Formula, Space group, Method, HSE06 lattice thermal conductivity in the a direction at room temperature from the phonon BTE [W m⁻¹ K⁻¹], "b-axis lattice thermal conductivity at room temperature (HSE06, phonon BTE) [W m⁻¹ K⁻¹]", "Lattice thermal conductivity along the c axis at room temperature (BTE, HSE06) [W m⁻¹ K⁻¹]", Phonon MFP at 50% of cumulative κL at room temperature from the HSE06 Boltzmann transport equation [nm], Orientation-averaged phonon thermal conductivity at room temperature excluding phonon-isotope scattering (BTE with the HSE06 hybrid functional) [W m⁻¹ K⁻¹], "Four-phonon scattering fraction for heat-carrying phonons at room temperature (BTE, HSE06) [%]"
Y2(CN2)3, C2/m, HSE, 6.29, 7.15, 12.25, 32.4, 8.63, 11.1
BaSnTeO6, P312, HSE, 8.31, 8.31, 3.85, 30.6, 6.93, 8.4
CaNiCo2O6, P63/m, HSE, 56.72, 56.72, 10.24, 57.1, 42.33, 5.0
Rh2TeO6, P42/mnm, HSE, 24.23, 24.23, 44.18, 58.0, 31.36, 17.9